Calculated properties

orthorhombic distrontium silicide | DFT (r2SCAN) | crystal density: 3.37 g/cm³ | formation energy ΔEcp relative to the most competing phases: -35 meV/atom | cohesive energy Ec: 3.22 eV atom⁻¹
rubidium hyperoxide (RbO2) in Immm | DFT (r2SCAN) | crystal density: 3.31 g/cm³ | formation energy ΔEcp relative to the most competing phases: -70 meV/atom | cohesive energy Ec: 3.08 eV atom⁻¹ [experiment: RbO2 (I4/mmm): density = 3.05 g/cm³]